DFT results

Formula	Space group	System	Functional	Remark	out-of-plane strain ε⊥ for the (11-20) orientation [%]
trigonal VZrBa2S6	P-3m1, #164	+1.5% (11-20) biaxial strain	GGA-PBE	-	-0.825
trigonal Ga5In3Te3Se5	P3m1, #156	+1.6% (11-20) biaxial strain	PBE+D3(BJ)	-	-0.717
trigonal MoWN2	P-3m1, #164	+1% (11-20) biaxial strain	GGA-PBEsol	-	-0.736
rhombohedral Tl8C4Te2SeS	R3m, #160	+1% (11-20) biaxial strain	GGA-PBEsol	-	-0.851
Co2NiSi6	P-3m1	-1.2% biaxial strain in the (11-20) plane	GGA-PBE	-	0.952
rhombohedral AlGaIn2O6	R3, #146	-0.75% (11-20) biaxial strain	GGA-PBEsol	-	0.558
CdMgSn2O6	R3	-1.2% biaxial strain in the (11-20) plane	GGA-PBE	-	0.904
trigonal NbTaC	P3m1, #156	-3% (11-20) biaxial strain	GGA-PBEsol	-	2.147
hexagonal NiCoFe2	P-6m2, #187	+1% (11-20) biaxial strain	GGA-PBEsol	-	-0.845
β-silicon nitride	P63/m, #176	-0.8% (11-20) biaxial strain	GGA-PBEsol	-	0.597
rhombohedral SnSi6C7	R3m, #160	+1% (11-20) biaxial strain	GGA-PBE	-	-0.332
rhombohedral Al3GaO6	R3, #146	+0.75% (11-20) biaxial strain	GGA-PBEsol	-	-0.477
Ba2TiVS6	P-3m1	+0.75% biaxial strain in the (11-20) plane	DFT-LDA	-	-0.507
hexagonal Ru3YSi2	P6/mmm, #191	-1.5% (11-20) biaxial strain	GGA-PBEsol	-	1.435
rhombohedral CrTiC2	R-3m, #166	-0.8% (11-20) biaxial strain	GGA-PBEsol	-	0.499
4H-silicon	-	+3% (11-20) biaxial strain	GGA-PBEsol	-	-1.346
rhombohedral indium(III) sulfide	R-3c, #167	+3% (11-20) biaxial strain	GGA-PBEsol	-	-2.955
AlNb4C3 MAX phase	-	-1.5% (11-20) biaxial strain	r²SCAN	-	0.946
wurtzite indium(III) arsenide	-	+1.2% (11-20) biaxial strain	DFT-LDA	-	-0.923
rhombohedral B2NP	R3m, #160	+1.6% (11-20) biaxial strain	GGA-PBEsol	-	-0.692
trigonal Ni5Te8	P-3m1, #164	+0.8% (11-20) biaxial strain	GGA-PBE	-	-0.592
HgZnS2	P3m1	+1% biaxial strain in the (11-20) plane	r²SCAN	-	-1.091
rhombohedral Ti7C3N4	R3m, #160	-0.75% (11-20) biaxial strain	r²SCAN	-	0.421
rhombohedral AlInO3	R3c, #161	+1.5% (11-20) biaxial strain	GGA-PBEsol	-	-1.006
trigonal Ga6SbAs5	P3m1, #156	+1.5% (11-20) biaxial strain	GGA-PBEsol	-	-0.965
trigonal ZnCoTe2	P3m1, #156	+1.5% (11-20) biaxial strain	GGA-PBE	-	-1.381
rhombohedral SiGe	R3m, #160	-3% (11-20) biaxial strain	GGA-PBEsol	-	1.836
Pt2Cu3	R-3m	+1% biaxial strain in the (11-20) plane	GGA-PBE	doubtful	-0.689
MgAuGa	P-62m	+1% biaxial strain in the (11-20) plane	r²SCAN	-	-0.766
trigonal Ge3Si3N8	P3, #143	+3% (11-20) biaxial strain	GGA-PBEsol	-	-2.135
rhombohedral In5P2As3	R3m, #160	+0.75% (11-20) biaxial strain	GGA-PBEsol	-	-0.542
trigonal AlGaP2	P3m1, #156	+2.4% (11-20) biaxial strain	GGA-PBE	-	-1.211